DFT (r2SCAN) predicts that CaInN (P4/nmm) has an atomic volume of 18.3 Å³ per atom. DFT-PBEsol gives TiTaSe4 (C2/m) a density of 6.355 g/cm³, a nearest-neighbor distance averaged over all atoms of 2.483 Å, a lattice parameter a of 15.14 Å, a lattice constant b of 5.075 Å, a c lattice constant of 7.837 Å and a lattice angle β of the conventional cell of 109.0 deg.